B3LYP-D3(BJ) saddle energies with OrbMol vibrations in transition-state theory predicts that the methyl silyl ether Me(tert-Bu)2Si–OMe at 400 °C has a log₁₀ of the selectivity S for oxide of 4.85.
B3LYP-D3(BJ) saddle energies with OrbMol vibrations in transition-state theory gives (dimethylamino)triethylstannane at 120 °C a log₁₀ of the selectivity S for oxide of 8.53.
B3LYP-D3(BJ) saddle energies with OrbMol vibrations in transition-state theory gives GeMe(OMe)2(NHMe), 200 °C a log₁₀ of the selectivity S for oxide of 6.33.
B3LYP-D3(BJ) energies with OrbMol vibrations in transition-state theory predicts that GeMe3(NMe2), 100 °C has a log₁₀ of the selectivity S for oxide of 12.2.